Calculated properties

IrSi (space group Pnma), free-standing 0.59 nm diameter [001] nanowire, 12 atoms per repeat, as Ir6Si6 by r2SCAN (remark: partly reconstructed from the ideal cut; magnetic here, unlike the bulk, perhaps spuriously; its moments gain little, and may vanish with more k-points) → maximum magnetic moment per atomic site 0.36 Bohr magnetons, minimum atomic magnetic moment m_min (negative when opposite to the largest moment) -0.03 Bohr magnetons, sum of local magnetic moments per 12-atom cell 0.74 Bohr magnetons
dissociative ionization of gas-phase IrO2Cl2 by electron impact to give IrOCl2⁺ + O + 2e⁻ by r²SCAN-D4//ωB97X-D3(BJ) (remark: not checked against measurements) → thermodynamic threshold energy at 0 K 13.11 eV
In-Ga-Zn oxide (amorphous, 1:3:2 metal atomic ratio), O atom (bonded to 1 In, 2 Ga and 1 Zn at 1.94 to 2.10 Å), defect-free, quenched sample 3 by LAK on r²SCAN geometries (remark: such values missed their lab check; a learned potential made the glass) → ¹⁷O quadrupole coupling constant (C_Q) -1.68 MHz
titanium dioxide (space group #136), slip by [001] on (110), between atomic planes 0.71 Å apart by LDA on r²SCAN geometries (remark: not checked against measurements) → γ_usf, relaxed parallel as well as perpendicular to the slip plane 1427 mJ/m²
gas-phase reaction Al(vinyl)Cl2 → AlCl2 + vinyl by PBE0-D3(BJ) → initial-state Al-C bond length for the ligand that is lost 1.916 Å, total bond order to the leaving ligand (Wiberg-Mayer analysis) 0.83, relaxed force constant of the breaking bond 267 N/m, q_Bader(leaving ligand) in the reactant -0.72 e, ΔE_elec for dissociation into unrelaxed fragments 400 kJ mol⁻¹
a Si dangling bond (backed by two Si and one O) near the interface of SiO2 on Si(001), 1.2 Å into the Si from interface 1, total charge 0, reaction: Si-H + H2O → Si-OH + H2 by HISS (remark: one path at one site in one model; the products have a lower arrangement; not checked against measurements) → Ea,rev 1.31 eV, energy of the final state relative to the initial state 0.17 eV
Si(001)-2×1 surface without adsorbates, band of the bend of GeH bonded to B, Ge and two Si (2 modes per cell) at the reacting site after the step BH3(g) → BH2* + H* (at the two atoms of one dimer (bare Ge and bare Ge)), 2.4 nm² cell by PBEsol (remark: not checked against measurements; the product may have lower forms; rough, from few k-points) → infrared band strength per cell, summed over the two in-plane axes 190 km/mol
amorphous SiOCN with 11% H (modelled as Si40O40N18C10H14), one NO molecule by PBE0-D3(BJ) on r²SCAN+rVV10 geometries (remark: not checked against measurements; the glass is a bond-switching model; the search can miss sites where the gas takes an electron or reacts; in some cells the top is approximate, as no saddle converged, or the gas only turns or shifts at the saddle) → median permeation barrier over 5 cells (highest point on the lowest-barrier path through the glass, relative to the free gas) 0.53 eV, median of ETS − E_min for diffusion over 5 cells (TS: highest point of the easiest path through the glass, min: lowest-energy site) 0.86 eV
SiN:H (amorphous, H content 20 at.%, model Si44N62H26), one triplet O2 molecule, at one cell's bottleneck, in a ring of 8 Si and 8 N atoms, centred 1.37 Å from the nearest atom of the undisturbed glass, closest contact O to H 1.90 Å, at the transition state by r²SCAN+rVV10 (remark: the glass is a bond-switching model; the search can miss sites where the gas takes an electron or reacts; for the intact gas, which may also react with the glass) → highest harmonic vibrational wavenumber of the guest in the rigid glass 1470 cm^-1, ω_harm of the guest (2nd highest mode, fixed host) 360 cm^-1, 3rd highest harmonic frequency of the guest (host atoms fixed) 290 cm^-1, ω_harm of the guest (4th highest mode, fixed host) 220 cm^-1, ω_harm of the guest (5th highest mode, fixed host) 200 cm^-1
tantalum carbide (space group #225), Au diffusion by exchange with a vacancy, on C's site, paired with a vacancy of C by optB86b-vdW on r²SCAN geometries (remark: not checked against measurements; activation energies built on it missed their lab check) → migration barrier in all three dimensions 3.52 eV, highest saddle-point energy for solute jumps, relative to the most stable solute–vacancy pair 3.40 eV
gas-phase reaction Ca(NH2)2 → Ca(NH2) + NH2 by a collision-limit estimate on PBE0-D3(BJ) (remark: not checked against measurements) → log10 of an upper bound on the high-pressure rate constant in s⁻¹ at 200 °C -16.8, log10 of an upper bound on the high-pressure rate constant in s⁻¹ at 300 °C -11.0, log10 of an upper bound on the high-pressure rate constant in s⁻¹ at 400 °C -6.9
He–Tc pair (neutral atoms, isolated), lowest electronic state found, the interaction energy over the bare nuclei's repulsion by scalar-relativistic r²SCAN (remark: not checked against measurements; r2SCAN's free Tc atom has a configuration that isn't the lowest in CCSD(T)) → screening function χ at an internuclear separation of 2 Å 0.000899, screening function χ at an internuclear separation of 2.2 Å 0.000592, screening function χ at an internuclear separation of 2.4 Å 0.000400, screening function χ at an internuclear separation of 2.6 Å 0.000270
gaseous AsH2I, name: iodoarsine by ωB97M-V without VV10//ωB97X-D3(BJ) → dipole moment 1.64 D
zinc-blende GaAs (space group F-43m), vacancy of As, net spin 1 μB at charge 0 and 0 μB at charge -1 by DD-r²SCAN (remark: one charge is never the lowest (negative U); one vibration describes it poorly; from an extrapolated curve; such values missed their lab check) → electron–phonon coupling strength (Huang–Rhys factor) in charge state 0, from the geometry of charge state -1 51
transition state of the gas-phase ligand exchange RuOF4 + SiH3N(CH3)2 → RuO(N(CH3)2)F3 + SiH3F, singlet path by ωB97X-D3(BJ) → imag. freq. (abs. value) 197 cm^-1, sum of Hirshfeld charges on the atoms of the first reactant -0.12 e
the reaction CHCCH* → CHCC* + H* on Mo(111) by harmonic transition-state theory on RPBE//rev-vdW-DF2 → log10(kf/s⁻¹) at 200 °C 7.2, log10(kf/s⁻¹) at 300 °C 8.3, log10(kf/s⁻¹) at 400 °C 9.1, base-10 logarithm of the per-site reverse rate constant in s⁻¹ at 300 °C and unit coverages 4.8
rutile-phase TiO2 containing 2 Nd in place of Ti and 1 vacant O site per 16 formula units, lowest arrangement found, stress-free, space group P1 by DD-PBE0 on r²SCAN+rVV10 geometries (remark: not checked against measurements; the rutile cell is partly reconstructed; the rutile cell can't hold a distortion that may lower it; 4f levels left out) → theoretical energy band gap 3.6 eV
aluminum and tantalum co-doped ZrO2, antipolar orthorhombic phase (Pbca), at 6.25% and 6.25% of cation sites, respectively, stress-free, one quasi-random Zr28Al2Ta2O64 cell by PBEsol (remark: not checked against measurements) → shortest axis of the pseudocubic unit cell 4.987 Å, intermediate pseudo-cubic cell parameter 5.045 Å, longest edge of the pseudocubic cell 5.216 Å
dissociative ionization of gaseous CHClBrI into CHClI + Br⁺ + 2 e⁻ by electron impact by CCSD(T)//ωB97X-D3(BJ) → thermodynamic threshold energy at 0 K 14.15 eV
a single Ti adatom at an A step (with a square microfacet) of Ru(0001) by PBEsol → total-energy difference, adatom at the base of the step minus adatom on the terrace -1.010 eV
tetragonal (P42/nmc) ZrO2 with In on 12.5% of the cation sites and compensating vacancies on 3.12% of the O sites, stress-free, one quasi-random Zr28In4O62 cell by r²SCAN+rVV10 (remark: not checked against measurements) → orientationally averaged ε∞ 5.01
Si4O5N2/Si(001), Si dangling bond (backed by three Si, a centre of the Pb family) near the interface, 0.9 Å into the Si from interface 1, total charge +1, reaction: Si-H + H on an anion → bare Si + H2 by HSE06 (remark: one path at one site in one model; the H2 is bound to the site; this method missed its lab check) → Ea (forward) 1.09 eV, Ea,rev 0.25 eV, energy of the final state relative to the initial state 0.84 eV
pair of bare Ru(0001) and, as its reference, amorphous Al2O3 with 7.2 OH/nm², initial uptake of trimethylaluminium after the inhibitor (dimethylamino)trimethylsilane (100 Pa; a layer with a one-molecule gap in each cell wherever it stays), precursor at 10 Pa by transition-state theory on optB88-vdW//r²SCAN+rVV10 (no better than guessing on published processes) (remark: r2SCAN+rVV10 missed its lab check on sticking probabilities; first steps on ideal surfaces, not a film's selectivity; one patch of a glass that a learned potential made; the slab has a lower form; this approach missed its lab check on selectivity; uptake on Ru(0001) may be too high) → log10 of the Ru(0001)/Al2O3 uptake rate ratio at 150 °C 0.0
InGaZnO4 (amorphous), In atom (bonded to 4 O; 2.97 Å from the defect) at an O vacancy holding two H (charge +2; as one H on metal and a hydroxyl; the missing O was bonded to 3 In and 1 Zn; nearest metals Zn at 1.7 Å, In at 2.2 Å, In at 2.3 Å, In at 2.5 Å and Zn at 3.0 Å) by LAK on r²SCAN geometries (remark: such values missed their lab check, which had only other elements; a learned potential made the glass) → ¹¹⁵In nuclear quadrupole coupling constant (C_Q) 268 MHz